AM05 gives tetragonal Zr2Hf4TaMoGe4 in No. 107 (remark: doubtful: it includes the strain energy of another functional's geometry) a formation energy of -0.39 eV/atom. SevenNet-l3i5+D3(BJ) (machine-learned potential) gives monoclinic C4H4As8 in No. 14 (remark: doubtful: it relaxed to a cell whose proportions differ from the given one's by over 8%) a formation energy of 0.23 eV/atom. DFT-HSE06 gives Ru4Zn3Sn in I4/mmm a formation energy of 0.04 eV/atom. DFT-PBEsol predicts that rhombohedral ZrSi6CGe6 in No. 160 has a formation energy of 0.19 eV/atom.